With PBEsol, we obtain for the neutral point defect C$_{\mathrm{i}}$ in Au$_2$Pt (P$\bar{3}$m1, #164) (Pt-rich case, periodic cell with 27 atoms) a formation enthalpy of 2.6 eV.
Calculations on Au2Pd3Sn2 (C2/m) with r2SCAN+SOC yield a DOS near E$_F$ (about ±0.4 eV) of 0.341 states/eV per atom.